Computed values

Crystal, Space group, System, Theory, Remark, Result
Re on Mo's site in free-standing monolayer MoS2 (2H) under 2% biaxial tension, -, -, r2SCAN+rVV10, depends on the cell's size; not checked against measurements, formation enthalpy of the neutral defect with respect to hcp Re and bcc Mo 1.79 eV
the gas-phase dissociative ionization e⁻ + TaF2(NH2) → TaF2 + NH2⁺ + 2 e⁻, -, -, r2SCAN-D4//ωB97X-D3(BJ), not checked against measurements; a ground state's spin is unsure, thermochemical reaction threshold ΔE(0 K) 15.37 eV
bare Ru(0001) substrate, -, "ordered monolayer of the amine C4H11N (R-NH2 → RNH2*, R = butyl), coverage 4.54 molecules nm⁻², 2 per surface cell", rev-vdW-DF2, this kind of calculation missed its lab check, "monolayer thickness (top atom of the uncoated surface to top atom of the molecules, excluding H) 7.0 Å"
surface reaction between MoCl5* and SiH3* giving MoCl4* and SiH3Cl* on molybdenum (110), -, -, harmonic transition-state theory on optB88-vdW//rev-vdW-DF2, "the same calculation in rev-vdW-DF2 missed its lab check on barriers; only an estimate, as no saddle converged; further bonds break past the saddle", "lg(k_f/s⁻¹) at 200 °C, site-normalised, unit coverages 6.3; lg(k_f/s⁻¹) at 300 °C, site-normalised, unit coverages 7.3; lg(k_f/s⁻¹) at 400 °C, site-normalised, unit coverages 8.1; log10 of the backward rate constant in site⁻¹ s⁻¹ at 300 °C and unit coverages 3.7"
Au, Fm-3m, "O migration by the interstitial mechanism, path: the lowest for long-range travel", PBEsol, this method missed its lab check, "diffusion barrier at -1.5% volume change under isotropic (hydrostatic) strain 0.574 eV; diffusion barrier at +1.5% volume change under isotropic (hydrostatic) strain 0.575 eV; E_m at -2% biaxial (111) in-plane strain, most favourable orientation 0.472 eV; E_m at +2% biaxial (111) in-plane strain, most favourable orientation 0.536 eV; migration energy at -1% strain under uniaxial stress along [100], most favorable orientation 0.574 eV; migration energy at +1% strain under uniaxial stress along [100], most favorable orientation 0.573 eV"
amorphous HfO2 with 6.7 OH per nm², -, "reaction O-[C3H9Si]* + HfCpCl3 → O-Hf(C5H5)Cl2* + [C3H9Si]Cl (HfCpCl3 = trichloro(cyclopentadienyl)hafnium) at a full inhibitor layer of (dimethylamino)trimethylsilane (bound by SiMe3(NMe2) + H* → SiC3H9* + C2H7N; 2.5 per nm²), 1.19 nm² cell, gas at 10 Pa", transition-state theory on HSE06-D3(BJ)//r2SCAN+rVV10, "not checked against measurements; from a constrained structure, not a true saddle; one patch of a glass that a learned potential made; the products lie above the transition state; with estimated vibrations", "log10 of the site-normalized net reaction rate in s⁻¹ at 150 °C, with competing channels neglected -0.1; log10 of the site-normalized net reaction rate in s⁻¹ at 250 °C, with competing channels neglected 0.3; log10 of the site-normalized net reaction rate in s⁻¹ at 350 °C, with competing channels neglected 0.1"
ordered Ge0.25Si0.75, #115, "substitutional Ga on the Ge site (Ga_{Ge}), chemically ordered alloy, growth conditions giving the lowest formation energy, Δμ(Ga) = 0 eV, Δμ(Ge) = 0 eV with respect to elemental Ga and Ge", r2SCAN with HSE06 band edges, not checked against measurements, formation energy in the -1 charge state with the Fermi level at the valence band maximum 0.90 eV; energy of defect formation with the Fermi level at the gap centre 0.44 eV
amorphous In-Ga-Zn oxide (In:Ga:Zn = 1:2:1), -, "In atom (neighbours O at 2.14, 2.14, 2.17, 2.18 and 2.23 Å; nearest metal Zn at 2.88 Å; 4.31 Å from the defect) at an O vacancy holding one H (charge 0; as H on metal; the missing O was bonded to 2 In, 1 Ga and 1 Zn; nearest metals In at 1.7 Å, Zn at 1.9 Å, Ga at 2.5 Å, In at 2.7 Å and Zn at 3.9 Å)", HSE06 on r2SCAN geometries, not checked against measurements; a learned potential made the glass; this method's Ga and In couplings were 30 to 70% too small in two measured radicals; the isotropic part lacks core polarization; this form is never the stable one in HSE06, a_iso(¹¹⁵In) 84.7 MHz; ¹¹⁵In hyperfine interaction along the principal axis of weakest coupling 84.3 MHz; intermediate-magnitude principal value of the ¹¹⁵In hyperfine tensor 84.5 MHz; largest-magnitude principal value of the ¹¹⁵In hyperfine tensor 85.2 MHz
amorphous In-Ga-Zn oxide (In:Ga:Zn = 2:1:1), -, "O atom (bonded to 2 In and 1 Ga; 3.59 Å from the defect) at interstitial H (charge -1; as a hydroxyl; nearest metals Ga at 2.4 Å, Ga at 2.7 Å, In at 2.7 Å, Ga at 2.8 Å and Ga at 3.1 Å)", r2SCAN, "not checked against measurements; a learned potential made the glass; the structure isn't a minimum in HSE06; it may ionize in a larger cell; metals trap two of the electrons, and in HSE06 such forms are almost never as stable as charge +1; without the cell's charged background, about 0.2 eV higher per unit of positive charge; with the core hole its sign may differ", "initial-state ΔBE(O 1s) vs. the O mean in the defect-free film 0.36 eV; initial-state contribution to the O 1s binding energy shift, referenced to the same atom with no defect present 0.40 eV"
F_O in amorphous Ga-Zn oxide (Ga:Zn = 2:1), -, "O site, first coordination shell in the undefected structure: 3 Ga at 1.85, 1.90, 1.90 Å", HISS, a learned potential made the glass; not checked against measurements; one site in one model, E_c − ε(+/-) 0.25 eV
GaAs, #216, "Cu_Ga at the Ga core of the 90° Shockley partial dislocation, Burgers vector 1/6⟨112⟩, line along ⟨110⟩, glide plane (111), core structure: glide set, with the double-period reconstruction, one defect per 16.0 Å of line", r2SCAN, this method missed its lab check in Si, "dislocation binding energy with the Fermi level at the middle of the band gap, positive if attractive, defect charge -2 in the bulk and 0 at the dislocation core 0.71 eV; binding energy to the dislocation in charge state +1 (positive = attractive) 1.43 eV; binding energy to the dislocation in charge state 0 (positive = attractive) 1.14 eV; binding energy to the dislocation in charge state -2 (positive = attractive) -0.15 eV"
cobalt replacing aluminum at a Σ5 (310)[001] symmetrical tilt boundary in CsCl-structured NiAl, -, solute coverage of 1.29 nm⁻², LDA + Landauer transport, the same calculation in r2SCAN missed its lab check on pure metals' clean boundaries; the functionals differ widely on the added resistance; what a magnetic solute adds depends strongly on the functional; may not be converged, RA_↑ 1.10 fΩ m²; spin-down resistance-area product 1.48 fΩ m²
clean C54-TiSi2(001), -, "reaction BuSH → SBu* + H* (by S-H scission; BuSH = butanethiol), cell footprint 1.57 nm²", RPBE//r2SCAN+rVV10, r2SCAN+rVV10 missed its lab check on barriers; the slab has a lower form, barrier height measured from the adsorbed state 0.32 eV; transition-state energy referenced to the reactants at infinite separation 0.09 eV
NH2-terminated AlN(0001) with NH3 replacing NH2 on one in four of the top Al atoms, -, "C atom (in CHO2, which has no bond to the surface; bonded to H and 2 O) of reacted HCOOH (split into CHO2 (with no bond to the surface) and H (on N)), adsorbate coverage of 1.00 per nm²", r2SCAN ΔSCF on r2SCAN+rVV10 geometries, "its lab check passed, but had no case like this; the slab has an unscreened polarization field; the slab's own field lowers the top's lines by roughly 0.55 eV against the substrate's; other products may be lower", carbon 1s ionisation energy referred to the adsorbate-free surface's vacuum level after calibration against a single measured line 291.65 eV
a proton bound to O at the 180° domain wall on (110) in polar orthorhombic (Pca21) Hf0.5Zr0.5O2, -, "with the tetragonal pattern reversed and the polar layers in register, cations ordered in planes that alternate along c, charge +1, defect at (0.25, 0.25, 0.25) of the non-polar parent's cell, 4-fold O site, one defect per 74 Å² of wall, wall moving with oxygen crossing the cation plane", LDA on r2SCAN+rVV10 geometries, not checked against measurements; depends on the cell's width, pristine-wall migration barrier for the same area of wall 0.257 eV
transition state in the aqueous cleavage of the Si-Ge bond of SiH2(GeH3)-GeH3 (a cluster model of SiGe) by HF with HCl, -, "3 further explicit waters, etchant at 1 mol/L, its parts already together, direct path with no adduct; at this point: Si-F forms, Si-Ge breaks and 3 H transfers", ωB97M-V/SMD//B3LYP-D4, -, bond order (Wiberg) of the Si–Ge linkage to the departing fragment 0.51; IAO net charge q(Si) of the central atom 0.72 e; intrinsic atomic orbital (IAO) charge of the departing germanium -0.18 e; Wiberg bond index (WBI) for the incipient Si–F bond 0.41